SCAN run on BiSbSe3 (R3m) finished: computed electronic gap between occupied and empty levels = 0.087 eV
PBEsol run on Si6Ge5C (No. 8), P_Ge center (site 1 of 3), 20% P doping finished: computed electronic gap between occupied and empty levels = 0.000 eV
mBJ run on beta-silicon nitride (No. 176), Vac_N[0] center (site 1 of 2), 28-site supercell finished: computed electronic gap between occupied and empty levels = 0.000 eV
PBE run on Ge3Si (No. 8), Al_Ge center (site 2 of 6), 1/24 substitution finished: computed electronic gap between occupied and empty levels = 0.000 eV
LDA run on hafnium diselenide (No. 164), at a (0001) biaxial strain of -0.75% finished: computed electronic gap between occupied and empty levels = 0.119 eV
PBE run on In4GaAs2Sb3 (Cm), Mg substituting for In (site 3 of 4), 1 in 12 finished: computed electronic gap between occupied and empty levels = 0.000 eV
PBEsol0 run on wurtzite silicon carbide, Ga_Si center, 5.56% Ga doping finished: computed electronic gap between occupied and empty levels = 0.000 eV
rVV10 run on Sn4Se7S (No. 156), Sb_Se center (site 3 of 3), 1/21 substitution finished: computed electronic gap between occupied and empty levels = 0.000 eV
PBEsol run on Sn2Si3Ge5 (No. 44), P_Ge center (next to 4 Si), 4% P doping finished: computed electronic gap between occupied and empty levels = 0.000 eV
PBE+D3(BJ) run on TiSn2Se6 (No. 164), In_Sn center, 12.5% In doping finished: computed electronic gap between occupied and empty levels = 0.000 eV
PBE0@PBE run on Hf2N2S (No. 71), N_i[0] center, 25-site supercell finished: computed electronic gap between occupied and empty levels = 1.990 eV, total spin moment ms of the cell = 1 Bohr magnetons, max. atomic spin moment ms = 0.178 Bohr magnetons
WC run on Ga5AlN4P2 (No. 8), C_N center (site 1 of 4), 12.5% C doping finished: computed electronic gap between occupied and empty levels = 0.000 eV